First-principles data

| formula | symmetry | case | functional | work function [eV] |
|---|---|---|---|---|
| rhombohedral ScTiH<sub>4</sub> | R-3m | (01-12)-oriented surface | r²SCAN+rVV10 | 3.49 |